Calculations on hexagonal yttrium ruthenium aluminum arsenide YRu<sub>3</sub>AlAs in P-6m2 with vdW-DF-C09 (remark: doubtful) yield a density of electronic states g(E) within roughly 0.2 eV on either side of the Fermi level of 0.891 states/eV per atom.
With MACE-MPA-0 (machine-learned potential), we obtain for AlFe4U in F-43m a lowest q = 0 optical phonon frequency ν<sub>opt</sub> (minus sign if imaginary) of 39.91 cm^-1.